K4Pt2Te3Se in Cm, +0.8% biaxial strain parallel to (100) / DFT (r2SCAN) / lattice parameter a 8.753 angstrom / b 10.27 angstrom / lattice parameter c 7.922 angstrom / volumetric mass density 5.287 g/cm3 / average nearest-neighbor distance 2.933 angstrom / shortest Pt–neighbor distance in the first coordination shell 2.530 angstrom
GeSb2S4 in R-3m / rev-vdW-DF2 / formation energy -0.2 eV/atom
CuNCO in Pm / rev-vdW-DF2 / hole effective mass mh* harmonically averaged over directions 1.311 m₀ / Hill shear modulus 14.73 GPa / Hill-averaged Young's modulus 38.78 GPa / median optical excitation energy 3.838 eV / Voigt-Reuss-Hill Poisson ratio ν_VRH 0.316
YCu2O4 in I41/a, +3% biaxial strain parallel to (001) / vdW-DF2 / density of states within about 0.4 eV of the Fermi energy 0.375 states/eV per atom / spin polarization around the Fermi energy 26.51 % / maximum local spin moment 0.258 Bohr magnetons
CdSnS2 in Amm2 / r²SCAN+rVV10 / calculated energy band gap 0.0 eV
Ag2GeS2Te in Cmc21 / DFT (LDA) / electron effective mass 0.06 m₀
NiAgCu5 in R3m, +1% biaxial strain parallel to (0001) / hybrid DFT (HSE06) / calculated energy band gap 0.0 eV
V5Al4 in I4/mmm, -0.5% biaxial strain in the (110) plane / MACE-MPA-0 (machine-learned potential) / strain energy per atom 0.430 meV atom⁻¹ / average in-plane stress (tensile positive) -0.990 GPa
NbV4Rh in F-43m, +3% uniaxial strain along [001], other dimensions held / hybrid DFT (HSE06) / density of states within about 0.2 eV of the Fermi energy 0.824 states/eV per atom / strain energy per atom 11.10 meV atom⁻¹ / stress along the uniaxial loading direction (positive for tension) 8.023 GPa
Sn4Zn4Te3Se5 in Cmm2 / r²SCAN+rVV10 / density of states within about 0.4 eV of the Fermi energy 0.109 states/eV per atom
Pt6In2SnSb in P-6m2 / hybrid DFT (HSE06) / calculated energy band gap 0.0 eV
Cu9Cd2Ge in P4/mmm / DFT (r2SCAN) / volumetric mass density 9.159 g/cm3 / average nearest-neighbor distance 2.603 angstrom / lattice parameter a 3.810 angstrom / lattice parameter c 10.86 angstrom / mean distance between the cadmium site and the 12 closest atoms 2.679 angstrom